Calculated properties

The reaction TiCl4 → TiCl3* + Cl* on bare Ru(0001) (1.01 nm² cell) was studied in RPBE//r2SCAN+rVV10 (remark: not checked against measurements; other bonds change too), where its final-state energy with products adsorbed, relative to reactants at infinite separation equals -1.07 eV.